DFT results

Task: estimate the r²SCAN+rVV10 result for β-phase Si<sub>3</sub>N<sub>4</sub>(0001) with 6.0 OH and 6.0 NH per nm² and 1.3 HCl per nm² adsorbed on it (periodic surface cell, 1.50 nm² in area) (remark: a rebuilt layer, which a real surface needn't reach; the starting surface has a lower form).
Answer: mean Bader charge of added H bonded to 1 N 0.41 e and mean length of the H-N bonds formed by added H with N coordination number 1 1.016 Å

Q: What does r²SCAN+rVV10 give for initially bare diamond(100), with symmetric dimers (2×1), after adsorbing 7.9 HF per nm² (periodic surface cell, 1.01 nm² in area) (remark: r2SCAN+rVV10's magnetism here may be an artefact)?
A: The mean Bader charge of added F bonded to 1 C is -0.68 e and the mean length of the F-C bonds formed by added F with C coordination number 1 is 1.383 Å.

Task: estimate the r²SCAN+rVV10 result for initially clean GaAs(110) after adsorption of 13.3 F atoms per nm² (periodic surface cell, 1.35 nm² in area) (remark: a rebuilt layer, which a real surface needn't reach).
Answer: average net charge from Bader analysis per added F atom coordinated by 2 Ga and located over 0.6 Å lower than at least one of them -0.76 e and average distance between added F and its bonded Ga neighbors (2 in all, at least one more than 0.6 Å above it) 1.941 Å

Q: What does r²SCAN+rVV10 give for 4H-SiC(11-20) + 11.2 HF/nm² (adsorbed on the bare surface) (periodic surface cell, 1.07 nm² in area) (remark: a rebuilt layer, which a real surface needn't reach)?
A: The mean Bader charge of added F bonded to 1 Si is -0.87 e and the mean length of the F-Si bonds formed by added F with Si coordination number 1 is 1.595 Å.

Q: What does r²SCAN+rVV10 give for initially bare tetragonal SrTiO3(001), SrO-ended, after adsorbing 14.9 HF per nm² (1.21 nm² cell) (remark: a rebuilt layer, which a real surface needn't reach)?
A: The mean Bader charge (added F bonded to 2 Sr and 1 Ti, with at least one of those over 0.6 Å above it) is -0.81 e, the mean F-Ti bond length (added F bonded to 2 Sr and 1 Ti, with at least one of those over 0.6 Å above it) is 2.003 Å and the mean F-Sr bond length (added F bonded to 2 Sr and 1 Ti, with at least one of those over 0.6 Å above it) is 2.598 Å.

Q: What does r²SCAN+rVV10 give for Ge(100)(2×1)-Cl (one Cl atop each dimer atom) with 3.1 F per nm² substituted for Cl (periodic surface cell, 1.28 nm² in area)?
A: The mean Bader charge of added F bonded to 1 Ge is -0.69 e and the mean length of the F-Ge bonds formed by added F with Ge coordination number 1 is 1.737 Å.

Task: estimate the r²SCAN+rVV10 result for initially bare Nb(110), after adsorbing 4.3 Br per nm² (0.92 nm² cell).
Answer: mean Bader charge of added Br bonded to 3 Nb -0.66 e and mean length of the Br-Nb bonds formed by added Br with Nb coordination number 3 2.729 Å

Task: estimate the r²SCAN+rVV10 result for Si(100)(2×1)-Br (one Br atop each dimer atom) with 1.7 F per nm² substituted for Br (periodic surface cell, 1.18 nm² in area).
Answer: mean Bader charge of added F bonded to 1 Si -0.88 e and mean length of the F-Si bonds formed by added F with Si coordination number 1 1.601 Å